Relaxed structures from a DFT study of Mg on C's site next to Si on C's site in C (Fd-3m)

They can include metastable forms and reference structures, such as a clean host or a free molecule. Learned potentials proposed many of the starting structures, and made any amorphous part.

A periodic cell (C254MgSi, charge -1, net moment 1 μB), relaxed in HSE06:
256
Lattice="-7.0907 7.0907 7.0907 7.0907 -7.0907 7.0907 7.0907 7.0907 -7.0907" pbc="T T T"
C 7.096 7.055 -7.054
C 6.207 6.182 -6.183
C 7.093 5.305 -5.305
C 5.318 7.087 -5.315
C 6.203 4.425 -4.425
C 9.746 4.434 -4.409
C 4.43 6.205 -4.431
C 7.972 6.206 -4.425
C 6.202 7.977 -4.431
C 7.086 3.543 -3.542
C 5.316 5.317 -3.546
C 3.548 7.096 -3.546
C 7.086 7.093 -3.546
C 5.317 8.863 -3.547
C 2.659 2.662 -2.657
C 4.429 4.429 -2.664
C 7.964 4.437 -2.654
C 2.663 6.213 -2.663
C 6.2 6.206 -2.662
C 4.432 7.979 -2.662
C 2.661 9.75 -2.659
C 9.698 2.682 -2.616
C 3.547 1.771 -1.771
C 7.082 1.775 -1.773
C 1.772 3.549 -1.773
C 5.315 3.541 -1.779
C 3.545 5.314 -1.782
C 7.083 5.32 -1.776
C 5.316 7.089 -1.779
C 3.546 8.863 -1.774
C 1.777 10.633 -1.768
C 10.566 1.771 -1.736
C 8.828 3.553 -1.748
C 2.674 0.88 -0.875
C 6.2 0.893 -0.892
C 9.712 0.89 -0.855
C 4.43 2.659 -0.888
C 7.956 2.663 -0.872
C 2.658 4.431 -0.89
C 6.198 4.423 -0.896
C 4.428 6.191 -0.903
C 2.657 7.974 -0.892
C 0.89 9.747 -0.882
C 2.669 11.511 -0.877
C 0.894 13.279 -0.877
C 0.926 2.658 -0.845
C 3.554 -0.004 0.005
C 7.085 0.015 -0.009
C 10.623 0.001 0.012
C 1.807 1.777 0.035
C 5.315 1.776 -0.001
C 8.841 1.776 0.018
C -0.001 3.549 0.001
C 3.546 3.544 0.001
C 7.079 3.543 0.003
C 1.768 5.316 -0.004
C 5.317 5.3 -0.021
C 3.541 7.07 -0.027
C 1.776 8.861 0.004
C 0.004 10.633 0.006
C 1.78 12.396 0.009
C 4.419 7.936 0.848
C 2.666 -0.894 0.894
C 6.208 -0.859 0.868
C 9.747 -0.883 0.892
C 0.897 0.88 0.902
C 4.434 0.891 0.888
C 7.967 0.896 0.894
C 11.522 0.888 0.887
C -0.885 2.662 0.887
C 2.677 2.657 0.905
C 6.198 2.661 0.889
C 9.746 2.662 0.888
C 0.882 4.431 0.886
C 4.43 4.428 0.881
C 7.974 4.427 0.884
C -0.891 6.213 0.891
C 2.651 6.196 0.879
C 6.202 6.173 0.85
C 0.879 7.974 0.885
C -0.887 9.75 0.889
C 2.678 9.728 0.906
C 0.895 11.511 0.897
C 7.114 -1.711 1.74
C 5.323 7.052 1.708
C 3.554 -1.779 1.782
C 10.634 -1.772 1.775
C 1.777 -0.004 1.782
C 5.318 0.013 1.768
C 8.868 0.015 1.775
C 0.001 1.771 1.775
C 3.554 1.776 1.782
C 7.085 1.777 1.777
C 10.638 1.777 1.773
C 1.772 3.544 1.774
C 5.315 3.544 1.772
C 8.864 3.544 1.773
C -0.01 5.314 1.773
C 3.54 5.314 1.768
C 7.091 5.304 1.759
C -1.774 7.096 1.776
C 1.745 7.07 1.769
C 3.524 8.758 1.752
C -0.002 8.863 1.774
C -1.774 10.632 1.778
C 1.785 10.625 1.787
C 6.238 7.94 2.453
C 6.249 -2.563 2.593
C 8.002 6.178 2.638
C 2.619 7.936 2.647
C 9.749 -2.655 2.659
C 4.428 -0.867 2.656
C 7.99 -0.859 2.652
C 2.66 0.891 2.663
C 6.203 0.895 2.661
C 9.754 0.895 2.658
C -2.658 2.659 2.657
C 0.884 2.659 2.658
C 4.436 2.66 2.664
C 7.977 2.661 2.66
C -0.892 4.429 2.657
C 2.653 4.428 2.658
C 6.203 4.427 2.655
C -2.659 6.205 2.659
C 0.868 6.191 2.656
C 4.425 6.202 2.653
C -0.89 7.979 2.66
C -2.662 9.75 2.661
C 0.884 9.747 2.663
C 10.634 -3.545 3.544
C 7.096 -3.43 3.503
C 1.76 -1.761 3.55
C 8.873 -1.754 3.544
C 5.306 -1.732 3.534
C 3.54 0.013 3.546
C 7.092 0.013 3.544
C 1.77 1.776 3.543
C 5.32 1.778 3.548
C 8.865 1.777 3.546
C -3.541 3.542 3.544
C -0.007 3.541 3.543
C 3.544 3.544 3.543
C 7.091 3.545 3.546
C -1.774 5.317 3.544
C 1.751 5.3 3.545
C 5.308 5.308 3.536
C 7.133 7.039 3.481
C -3.543 7.087 3.547
C -0.008 7.089 3.544
C -1.776 8.863 3.545
C 1.76 8.863 3.548
C 3.48 7.052 3.551
C 3.479 -3.479 3.652
C 5.992 -4.016 4.221
C 7.987 -2.63 4.427
C 2.639 -0.859 4.436
C 6.201 -0.868 4.429
C 0.88 0.893 4.428
C 4.432 0.895 4.431
C 7.977 0.893 4.431
C -0.889 2.657 4.428
C 2.661 2.661 4.426
C 6.206 2.661 4.435
C -2.654 4.425 4.431
C 0.876 4.423 4.426
C 4.426 4.427 4.432
C 7.982 4.427 4.432
C -4.411 6.182 4.435
C -0.89 6.206 4.428
C 2.622 6.173 4.43
C 6.193 6.176 4.421
C -2.66 7.977 4.431
C 0.876 7.976 4.433
C -0.891 9.748 4.43
C 4.364 -2.563 4.477
C 4.225 7.94 4.466
C 5.275 -3.43 5.324
C 7.09 -1.755 5.318
C 3.512 -1.711 5.342
C 1.763 0.015 5.313
C 5.316 0.013 5.32
C 8.862 0.005 5.315
C -0.001 1.775 5.31
C 3.549 1.777 5.313
C 7.093 1.777 5.321
C -1.77 3.543 5.314
C 1.775 3.543 5.307
C 5.318 3.545 5.32
C -3.533 5.305 5.321
C -0.005 5.32 5.311
C 3.53 5.304 5.319
C 7.093 5.311 5.321
C -5.282 7.055 5.324
C -1.775 7.093 5.314
C 1.756 7.087 5.322
C 5.253 7.039 5.361
C 7.272 -5.423 5.5
C 4.428 -4.423 6.193
C 2.645 -2.645 6.213
C 6.199 -2.63 6.215
C 0.883 -0.884 6.197
C 4.424 -0.859 6.218
C 7.975 -0.879 6.203
C -0.886 0.886 6.195
C 2.666 0.896 6.195
C 6.203 0.893 6.206
C -2.656 2.656 6.203
C 0.899 2.663 6.184
C 4.432 2.661 6.205
C -0.882 4.437 6.192
C 2.656 4.427 6.203
C 6.204 4.427 6.21
C -2.653 6.206 6.201
C 0.878 6.207 6.202
C 4.41 6.178 6.23
C 6.236 -6.234 6.273
C 5.323 -5.313 7.093
C 3.542 -3.54 7.09
C 1.767 -1.768 7.094
C 5.316 -1.754 7.101
C 0.004 -0.004 7.074
C 3.547 0.015 7.096
C 7.087 0.005 7.09
C -1.77 1.772 7.079
C 1.79 1.776 7.069
C 5.318 1.777 7.093
C -3.532 3.535 7.104
C 3.544 3.544 7.092
C 0.024 3.553 7.056
C -1.769 5.33 7.079
C 1.775 5.323 7.086
C 5.315 5.303 7.106
C 0.917 0.89 7.94
C -0.844 2.682 7.927
C 4.431 -2.655 7.977
C 2.663 -0.883 7.975
C 4.43 0.895 7.982
C 2.66 2.662 7.974
C -2.637 4.434 7.974
C 0.894 4.446 7.964
C 4.429 4.425 7.984
C 0.035 1.771 8.794
C -1.667 3.612 8.798
C 5.316 -3.545 8.862
C 3.547 -1.772 8.862
C 1.784 0.001 8.851
C 3.544 1.777 8.866
C 1.771 3.55 8.861
C 2.665 -2.666 9.748
C 0.874 2.668 9.746
C 2.659 0.888 9.75
Si -2.391 2.471 10.018
C 1.788 -1.788 10.634
C 1.774 1.778 10.642
Mg -1.074 1.28 11.336
C 0.954 0.857 11.555

A periodic cell (C254MgSi, charge +1, net moment 1 μB), relaxed in DD-r2SCAN (17.3% exact exchange):
256
Lattice="-7.0916 7.0916 7.0916 7.0916 -7.0916 7.0916 7.0916 7.0916 -7.0916" pbc="T T T"
C 7.092 7.088 -7.083
C 6.204 6.199 -6.197
C 7.097 5.313 -5.314
C 5.318 7.09 -5.314
C 4.433 6.205 -4.43
C 5.32 5.317 -3.548
C 3.55 7.098 -3.546
C 2.664 2.666 -2.66
C 4.433 4.429 -2.666
C 7.971 4.433 -2.657
C 2.669 6.216 -2.662
C 6.205 6.203 -2.665
C 4.434 7.98 -2.663
C 2.66 9.752 -2.659
C 9.707 2.673 -2.616
C 3.545 1.773 -1.774
C 7.083 1.772 -1.771
C 5.317 3.539 -1.781
C 1.787 3.564 -1.772
C 3.55 5.316 -1.784
C 7.089 5.316 -1.78
C 5.319 7.088 -1.784
C 3.546 8.865 -1.777
C 1.776 10.635 -1.768
C 10.571 1.782 -1.73
C 8.836 3.55 -1.75
C 2.661 0.888 -0.884
C 6.2 0.888 -0.887
C 0.912 2.692 -0.856
C 4.431 2.657 -0.889
C 7.96 2.659 -0.874
C 2.666 4.437 -0.887
C 6.201 4.419 -0.9
C 0.889 6.217 -0.883
C 4.431 6.19 -0.908
C 2.657 7.975 -0.897
C 6.208 7.974 -0.902
C 0.888 9.749 -0.884
C 9.706 0.876 -0.843
C 13.283 0.897 -0.839
C 3.547 -0.003 0.002
C 7.085 0.006 0
C 10.618 -0.006 0.025
C 1.782 1.777 0.012
C 5.315 1.772 -0.001
C 8.842 1.776 0.021
C 3.546 3.543 -0.002
C 7.082 3.539 0.001
C -0.001 3.566 0.02
C 1.771 5.319 -0.001
C 5.318 5.294 -0.028
C -0.003 7.099 0.003
C 3.539 7.066 -0.036
C 7.098 7.082 -0.024
C 1.773 8.86 -0.001
C 0.005 10.633 0.006
C 6.205 6.163 0.838
C 4.415 7.93 0.83
C 6.208 -0.874 0.883
C 9.743 -0.889 0.9
C 0.889 0.887 0.892
C 4.431 0.887 0.887
C 7.967 0.889 0.898
C 11.516 0.886 0.899
C -0.887 2.668 0.898
C 2.664 2.659 0.892
C 6.199 2.657 0.887
C 9.746 2.661 0.894
C 0.886 4.438 0.896
C 4.432 4.424 0.879
C 7.977 4.423 0.881
C -0.89 6.219 0.9
C 2.652 6.196 0.878
C 0.88 7.976 0.886
C 2.671 9.73 0.895
C -0.886 9.75 0.89
C 0.896 11.517 0.893
C 5.318 7.04 1.683
C 3.515 8.748 1.732
C 3.559 -1.783 1.784
C 10.637 -1.775 1.778
C 7.117 -1.734 1.765
C 1.776 -0.004 1.775
C 5.318 0.005 1.773
C 8.866 0.011 1.78
C -0.001 1.773 1.776
C 3.547 1.772 1.774
C 7.085 1.775 1.778
C 10.634 1.777 1.78
C -1.777 3.549 1.78
C 1.771 3.544 1.775
C 5.315 3.539 1.77
C 8.863 3.544 1.775
C -0.01 5.318 1.779
C 3.539 5.309 1.765
C 7.091 5.299 1.753
C -1.774 7.1 1.78
C 1.744 7.068 1.769
C -0.001 8.864 1.775
C -1.772 10.632 1.778
C 1.789 10.625 1.786
C 6.225 7.933 2.408
C 6.253 -2.599 2.641
C 4.428 6.192 2.647
C 8.003 6.175 2.627
C 2.616 7.935 2.646
C 2.671 -2.668 2.68
C 9.754 -2.656 2.661
C 0.888 -0.888 2.661
C 4.434 -0.88 2.661
C 7.991 -0.865 2.661
C -0.886 0.885 2.66
C 2.66 0.886 2.659
C 6.203 0.891 2.662
C 9.753 0.893 2.663
C -2.66 2.66 2.662
C 0.885 2.658 2.66
C 4.432 2.657 2.659
C 7.977 2.659 2.661
C -0.893 4.431 2.662
C 2.654 4.425 2.658
C 6.204 4.421 2.651
C -2.661 6.208 2.662
C 0.868 6.193 2.66
C -0.89 7.981 2.663
C -2.659 9.749 2.661
C 0.886 9.748 2.663
C -0.886 11.521 2.66
C 7.128 -3.464 3.543
C 5.321 -1.75 3.548
C 8.883 -1.749 3.546
C 0.001 -0.002 3.543
C 3.546 0.004 3.546
C 7.094 0.011 3.548
C -1.773 1.773 3.545
C 1.773 1.771 3.542
C 5.319 1.774 3.546
C 8.864 1.777 3.548
C -3.545 3.545 3.547
C -0.007 3.541 3.544
C 3.543 3.539 3.542
C 7.091 3.542 3.546
C -1.777 5.32 3.547
C 1.75 5.297 3.543
C 5.307 5.299 3.534
C 8.874 5.307 3.542
C 3.479 7.048 3.537
C 7.139 7.037 3.465
C -3.546 7.093 3.546
C -0.008 7.09 3.547
C -1.775 8.864 3.547
C 1.761 8.861 3.549
C -3.543 10.639 3.543
C -0.001 10.635 3.546
C 1.773 -1.771 3.55
C 3.515 -3.505 3.662
Mg 5.921 8.236 4.174
C 8.01 -2.617 4.435
C 2.657 -0.876 4.436
C 6.208 -0.871 4.437
C 0.886 0.886 4.427
C 4.434 0.89 4.431
C 7.978 0.892 4.433
C -0.889 2.657 4.428
C 2.661 2.656 4.426
C 6.205 2.658 4.433
C -2.661 4.432 4.432
C 0.875 4.421 4.43
C 4.425 4.42 4.433
C 7.981 4.427 4.431
C -4.431 6.202 4.431
C -0.892 6.206 4.431
C 2.615 6.161 4.443
C 6.191 6.158 4.422
C -2.661 7.978 4.432
C 0.875 7.975 4.436
C -0.89 9.748 4.43
C 6.225 -4.18 4.477
C 4.415 -2.603 4.481
C 4.159 7.851 4.559
C 3.539 -1.737 5.344
C 7.098 -1.749 5.328
C 1.773 0.004 5.313
C 5.319 0.011 5.323
C 8.865 0.006 5.315
C 0.002 1.771 5.308
C 3.55 1.773 5.313
C 7.092 1.776 5.321
C -1.774 3.546 5.314
C 1.774 3.539 5.308
C 5.318 3.541 5.32
C -3.545 5.317 5.322
C -0.006 5.319 5.313
C 3.526 5.294 5.325
C 7.092 5.31 5.322
C -5.317 7.091 5.319
C -1.777 7.093 5.318
C 1.751 7.083 5.328
C 7.139 -5.238 5.373
C 5.318 -3.456 5.37
C 5.236 7.02 5.391
C 4.428 -4.419 6.219
C 2.652 -2.651 6.214
C 6.205 -2.611 6.247
C 0.889 -0.89 6.193
C 4.431 -0.864 6.221
C 2.669 0.89 6.195
C 6.205 0.892 6.207
C -2.657 2.658 6.199
C 0.9 2.658 6.184
C 4.433 2.657 6.206
C -4.427 4.428 6.212
C -0.884 4.436 6.193
C 2.652 4.419 6.208
C 6.204 4.424 6.212
C -2.659 6.207 6.203
C 0.874 6.201 6.209
C 7.975 6.206 6.204
C 4.396 6.159 6.252
C 5.307 -5.307 7.111
C 3.539 -3.538 7.101
C 1.771 -1.771 7.092
C 5.318 -1.745 7.116
C 3.55 0.011 7.095
C -1.771 1.77 7.069
C 1.791 1.773 7.068
C 5.32 1.776 7.094
C -3.533 3.535 7.102
C 3.546 3.541 7.094
C 0.025 3.554 7.053
C -5.315 5.314 7.096
C -1.769 5.326 7.084
C 1.773 5.319 7.091
C 5.316 5.298 7.112
C 0.918 0.884 7.936
C -0.838 2.678 7.918
C 4.432 -2.652 7.986
C 2.666 -0.886 7.973
C 4.433 0.893 7.982
C 2.662 2.658 7.975
C -2.637 4.432 7.979
C 0.894 4.44 7.97
C 4.43 4.421 7.989
C -4.427 6.198 7.983
C 1.787 0 8.846
C 0.036 1.776 8.783
C -1.646 3.607 8.804
C 3.546 -1.771 8.867
C 3.548 1.776 8.864
C 1.776 3.551 8.859
C 2.664 0.887 9.744
C 0.885 2.667 9.743
C 2.664 -2.664 9.751
Si -2.412 2.471 9.94
C 1.782 1.785 10.625
C 0.919 0.9 11.511

A periodic cell (C254MgSi), relaxed in DD-r2SCAN (17.3% exact exchange):
256
Lattice="-7.0916 7.0916 7.0916 7.0916 -7.0916 7.0916 7.0916 7.0916 -7.0916" pbc="T T T"
C 6.204 6.201 -6.2
C 5.318 7.091 -5.316
C 4.433 6.206 -4.432
C 3.55 3.548 -3.549
C 7.089 3.544 -3.545
C 5.32 5.318 -3.549
C 3.551 7.099 -3.546
C 2.667 2.667 -2.66
C 4.434 4.43 -2.666
C 7.968 4.434 -2.656
C 2.671 6.217 -2.663
C 6.204 6.204 -2.664
C 4.434 7.98 -2.662
C 2.66 9.751 -2.658
C 9.699 2.677 -2.611
C 3.547 1.773 -1.773
C 7.081 1.771 -1.77
C 5.317 3.539 -1.78
C 1.791 3.566 -1.772
C 3.551 5.317 -1.783
C 7.087 5.317 -1.779
C 5.319 7.089 -1.782
C 3.546 8.864 -1.775
C 1.776 10.635 -1.767
C 10.552 1.77 -1.727
C 8.83 3.551 -1.749
C 2.663 0.887 -0.882
C 6.199 0.886 -0.886
C 0.916 2.692 -0.855
C 4.431 2.657 -0.887
C 7.957 2.659 -0.872
C 2.667 4.438 -0.887
C 6.2 4.42 -0.899
C 0.888 6.216 -0.884
C 4.431 6.191 -0.907
C 2.657 7.975 -0.895
C 0.888 9.749 -0.884
C 9.705 0.886 -0.848
C 0 -0.001 0.007
C 3.548 -0.005 0.005
C 7.084 0.003 0.002
C 10.616 -0.001 0.019
C 1.785 1.777 0.013
C 5.314 1.771 0.001
C 8.838 1.772 0.023
C 3.547 3.544 0
C 7.08 3.539 0.002
C 0 3.566 0.019
C 1.771 5.319 -0.001
C 5.318 5.296 -0.026
C 3.54 7.068 -0.033
C 1.773 8.861 0.001
C 0.004 10.635 0.005
C 6.204 6.167 0.842
C 4.414 7.93 0.836
C 6.207 -0.878 0.885
C 9.744 -0.886 0.896
C 0.89 0.887 0.891
C 4.431 0.885 0.888
C 7.965 0.89 0.899
C 11.516 0.887 0.895
C -0.888 2.666 0.895
C 2.665 2.659 0.893
C 6.198 2.657 0.889
C 9.744 2.66 0.893
C 0.885 4.438 0.896
C 4.431 4.426 0.881
C 7.977 4.423 0.881
C -0.891 6.217 0.899
C 2.651 6.197 0.879
C 0.877 7.975 0.885
C 2.673 9.725 0.901
C -0.886 9.751 0.888
C 0.896 11.517 0.894
C 5.32 7.045 1.688
C 3.513 8.748 1.742
C 10.638 -1.773 1.775
C 7.115 -1.74 1.768
C 1.776 -0.005 1.776
C 5.318 0.002 1.774
C 8.865 0.011 1.779
C -0.001 1.773 1.775
C 3.547 1.771 1.776
C 7.083 1.773 1.78
C 10.634 1.776 1.778
C -1.777 3.548 1.778
C 1.771 3.544 1.775
C 5.314 3.54 1.771
C 8.863 3.543 1.775
C -0.012 5.317 1.779
C 3.539 5.312 1.767
C 7.092 5.3 1.753
C -1.774 7.099 1.78
C 1.739 7.068 1.768
C -0.003 8.864 1.774
C -1.773 10.635 1.776
C 1.789 10.623 1.787
C 0.004 12.406 1.776
C 6.252 -2.608 2.642
C 2.607 7.93 2.642
C 2.673 -2.674 2.685
C 9.756 -2.654 2.659
C 0.888 -0.889 2.662
C 4.435 -0.884 2.663
C 7.992 -0.866 2.66
C -0.887 0.885 2.66
C 2.66 0.885 2.66
C 6.202 0.89 2.663
C 9.753 0.893 2.662
C -2.66 2.659 2.661
C 0.884 2.657 2.66
C 4.432 2.657 2.66
C 7.976 2.659 2.661
C -0.894 4.43 2.662
C 2.653 4.426 2.659
C 6.203 4.424 2.652
C -2.66 6.206 2.661
C 0.865 6.191 2.66
C 4.423 6.2 2.651
C -0.891 7.98 2.663
C 0.883 9.747 2.663
C -2.658 9.75 2.66
C -0.886 11.522 2.66
C 7.137 -3.461 3.548
C 1.773 -1.774 3.55
C 5.321 -1.756 3.549
C 8.886 -1.747 3.547
C 0 -0.002 3.543
C 3.546 0.002 3.546
C 7.093 0.009 3.548
C -1.773 1.772 3.545
C 1.773 1.771 3.543
C 5.318 1.774 3.547
C 8.864 1.776 3.548
C -3.544 3.543 3.547
C -0.008 3.539 3.545
C 3.542 3.541 3.543
C 7.091 3.543 3.546
C -1.777 5.318 3.548
C 1.746 5.296 3.547
C 5.305 5.304 3.534
C 3.46 7.045 3.548
C -3.545 7.091 3.546
C -0.01 7.089 3.548
C -1.775 8.864 3.547
C 1.755 8.861 3.549
C 3.513 -3.515 3.662
C 8.015 -2.615 4.432
C 2.657 -0.878 4.436
C 6.208 -0.874 4.436
C 0.886 0.886 4.427
C 4.434 0.89 4.43
C 7.978 0.892 4.433
C -0.89 2.656 4.429
C 2.661 2.657 4.426
C 6.205 2.659 4.433
C -2.66 4.43 4.434
C 0.873 4.42 4.429
C 4.424 4.424 4.432
C 7.981 4.428 4.432
C -4.429 6.201 4.432
C -0.893 6.204 4.433
C 2.613 6.167 4.432
C 6.192 6.163 4.42
C -2.66 7.977 4.433
C 0.873 7.974 4.436
C -0.891 9.748 4.43
C 6.237 -4.183 4.465
C 4.414 -2.608 4.48
C 4.182 7.945 4.465
C 7.099 -1.75 5.327
C 3.54 -1.74 5.343
C 1.774 0.003 5.312
C 5.319 0.009 5.322
C 8.865 0.007 5.315
C 0.002 1.771 5.31
C 3.551 1.773 5.311
C 7.092 1.776 5.32
C -1.774 3.544 5.317
C 1.773 3.539 5.308
C 5.318 3.543 5.319
C -3.544 5.314 5.324
C -0.008 5.317 5.315
C 3.525 5.3 5.32
C 7.092 5.312 5.32
C -5.313 7.09 5.32
C -1.777 7.09 5.32
C 1.749 7.083 5.327
C 7.147 -5.231 5.375
C 5.32 -3.461 5.365
C 5.23 7.035 5.375
C 6.192 -6.193 6.247
C 4.423 -4.424 6.21
C 2.651 -2.652 6.214
C 6.204 -2.615 6.244
C 0.888 -0.889 6.194
C 4.431 -0.866 6.22
C -0.884 0.883 6.193
C 2.671 0.89 6.193
C 6.204 0.892 6.206
C -2.657 2.656 6.203
C 0.9 2.659 6.185
C 4.433 2.659 6.204
C -4.426 4.425 6.216
C -0.884 4.434 6.197
C 2.653 4.423 6.205
C 6.204 4.427 6.21
C -2.658 6.203 6.208
C 0.874 6.202 6.208
C 4.399 6.174 6.236
C 5.305 -5.307 7.106
C 3.539 -3.54 7.098
C 1.771 -1.772 7.092
C 5.318 -1.747 7.114
C 0.007 -0.009 7.069
C 3.551 0.011 7.093
C 7.087 0.007 7.094
C -1.771 1.77 7.075
C 1.795 1.772 7.066
C 5.32 1.776 7.092
C -3.533 3.531 7.109
C 3.546 3.543 7.091
C 0.023 3.551 7.059
C -5.315 5.314 7.097
C -1.77 5.318 7.093
C 1.772 5.32 7.091
C 5.313 5.305 7.105
C 0.924 0.886 7.933
C -0.84 2.677 7.927
C 4.431 -2.654 7.984
C 2.667 -0.886 7.973
C 4.434 0.893 7.981
C 2.664 2.66 7.973
C -2.635 4.418 7.992
C 0.894 4.44 7.971
C 4.431 4.426 7.985
C -4.426 6.195 7.985
C 1.791 -0.001 8.845
C 0.045 1.77 8.78
C -1.658 3.577 8.833
C 3.547 -1.773 8.866
C 3.55 1.776 8.862
C 1.778 3.551 8.859
C -3.533 5.301 8.879
C -0.855 0.854 9.502
C 0.916 -0.917 9.718
C 2.667 0.887 9.744
C 0.89 2.668 9.743
C 2.665 -2.666 9.751
Si -2.407 2.405 10.005
C 1.785 -1.786 10.633
C 0.055 -0.056 10.55
C 1.786 1.785 10.625
Mg -1.141 1.14 11.27
C 0.927 0.898 11.512
C 0.884 -0.885 13.296
